- orthorhombic U4B3C5 (Pmm2): HSE density of states N(E) averaged over approximately E_F ± 0.4 eV 0.659 states/eV per atom
- WTiMo2S8 (Imm2): GFN1-xTB (tight binding) density of states N(E) averaged over approximately E_F ± 0.4 eV 0.320 states/eV per atom
- orthorhombic Ni4Zr3Ge2Si2 (Immm), +1% (010) biaxial strain: r²SCAN density of states N(E) averaged over approximately E_F ± 0.4 eV 0.383 states/eV per atom, energy relative to the unstrained structure 3.114 meV atom⁻¹, ⟨σ_∥⟩ (tension positive) 3.272 GPa
- Sr4In3AuN4 (I4mm), +1.5% biaxial strain in the (001) plane: r²SCAN-L density of states N(E) averaged over approximately E_F ± 0.4 eV 0.402 states/eV per atom
- trigonal Sn4Ru6Pd (P3m1), pressure: 3 GPa: AM05+SOC density of states N(E) averaged over approximately E_F ± 0.4 eV 0.986 states/eV per atom, highest spin moment of any atom 0.036 μ_B
- trigonal Al2TaHf3C2 (P-3m1): GGA-PBEsol density of states N(E) averaged over approximately E_F ± 0.4 eV 0.331 states/eV per atom
- Mo2NbW5 (Cmmm): HSE density of states N(E) averaged over approximately E_F ± 0.4 eV 0.349 states/eV per atom
- ZrNb2AlC2 (P63/mmc): r²SCAN density of states N(E) averaged over approximately E_F ± 0.4 eV 0.285 states/eV per atom